Formula, Space group, System, Method, Remark, Result
Hg2Ga3, I-43d, -, "r2SCAN, for the best-conducting or the mean polarisation", -, energy of the lowest plasmon for the best-conducting or the mean polarisation 11.39 eV
Li2Ca6Sc4O11, R-3m, -, "r2SCAN, for the best-conducting or the mean polarisation", -, energy of the lowest plasmon for the best-conducting or the mean polarisation 1.98 eV
La2AcPo3, Immm, -, "r2SCAN, for the best-conducting or the mean polarisation", above a zero of ε1 at 1.94 eV that is too damped to count, energy of the lowest plasmon for the best-conducting or the mean polarisation 10.18 eV
Li2Cu5Zn5, Pmm2, -, "r2SCAN, for the best-conducting or the mean polarisation", -, energy of the lowest plasmon for the best-conducting or the mean polarisation 13.05 eV
In3TaS2, R3m, -, "r2SCAN+rVV10, for the best-conducting or the mean polarisation", above a zero of ε1 at 4.75 eV that is too damped to count, energy of the lowest plasmon for the best-conducting or the mean polarisation 14.86 eV
Mo3O7F2, Cmcm, -, "r2SCAN, for the best-conducting or the mean polarisation", -, energy of the lowest plasmon for the best-conducting or the mean polarisation 1.90 eV
Pt2S3, R-3m, -, "r2SCAN+rVV10, for the best-conducting or the mean polarisation", above a zero of ε1 at 0.50 eV that is too damped to count, energy of the lowest plasmon for the best-conducting or the mean polarisation 5.29 eV
LiGa2Al, P4/mmm, -, "r2SCAN, for the best-conducting or the mean polarisation", -, energy of the lowest plasmon for the best-conducting or the mean polarisation 14.21 eV
BaRe2O6, Pbam, -, "r2SCAN, for the best-conducting or the mean polarisation", -, energy of the lowest plasmon for the best-conducting or the mean polarisation 2.58 eV
Cu6ZnGe2, P-62m, -, "r2SCAN, for the best-conducting or the mean polarisation", -, energy of the lowest plasmon for the best-conducting or the mean polarisation 14.64 eV
Ba8Pb2Sn3Sb3O24, Pm-3m, "wavelength: 555, thickness: 200", "r2SCAN, for the best-conducting or the mean polarisation", -, energy of the lowest plasmon for the best-conducting or the mean polarisation 0.46 eV; photon energy at which transitions between bands give an ε2 of 1 for the best-conducting or the mean polarisation 0.76 eV